First-principles data

Crystal	Case	Theory	Remark	Mean Born effective charge Z*aa of Mo [e]	Average Born dynamical charge of Mo along b [e]	Average Born effective charge of Mo along the c axis [e]	Mean Born effective charge Z*aa of O [e]	Average Born dynamical charge of O along b [e]	Average Born effective charge of O along the c axis [e]
TiO2 in the rutile structure with Ti partially replaced by Y and Mo (2 and 1, respectively, in 16 formula units)	lowest-energy configuration found, relaxed to zero stress, space group P1, parent rutile axes with a ≤ b	PBEsol on r2SCAN+rVV10 geometries	not checked against measurements; the rutile cell is partly reconstructed; the rutile cell can't hold a distortion that may lower it	7.27	7.33	7.84	-2.87	-2.89	-3.39